Simulation summary

La3Au3Bi2SbH3 (R3) / HSEsol / volume per atom: 20.9 Å^3/atom
Gd3GaO (Pm-3m) / MACE-MPA-0 (machine-learned potential) (remark: not the ground state) / volume per atom: 22.0 Å^3/atom
GaAl3N3P (Amm2, #38), under 3 GPa pressure / vdW-DF3-opt2 / volume per atom: 12.7 Å^3/atom
KCu4S3 (P4/mmm, #123) / PET-OMAD-S (machine-learned potential) / volume per atom: 16.8 Å^3/atom
Mo3N2 (R-3m) / DFT-LDA / volume per atom: 10.9 Å^3/atom
Al5N2PAs2 (R3m, #160), under 8 GPa pressure / N12 / volume per atom: 15.1 Å^3/atom
NbAu3 (P63/mmc) / r2SCAN+SOC / volume per atom: 17.5 Å^3/atom
kesterite Cu2ZnGeTe4 / BEEF-vdW / volume per atom: 28.9 Å^3/atom
WPtCu (P4/nmm, #129) / DFT (PBEsol) / volume per atom: 14.0 Å^3/atom
MoSn2 (I4/mcm, #140) / DFT-LDA / volume per atom: 19.9 Å^3/atom
Ba2Sr4Ni2SO7 (P-1, #2) / HSE06 hybrid DFT / volume per atom: 18.4 Å^3/atom
CdBi2SiN4 (I-42m, #121), under 10 GPa pressure / DFT-LDA / volume per atom: 14.8 Å^3/atom
MgCo3Mn6O16 (P3m1, #156) / r2SCAN meta-GGA (remark: not the ground state) / volume per atom: 10.1 Å^3/atom
CdZn2In2O6 (R3m, #160) / N12 / volume per atom: 13.4 Å^3/atom
Fr2Cs2CuBr3 (Cmmm, #65) / vdW-DF2 / volume per atom: 52.8 Å^3/atom
SrAg2P2 (I4/mmm, #139) / DFT (PBEsol) / volume per atom: 19.3 Å^3/atom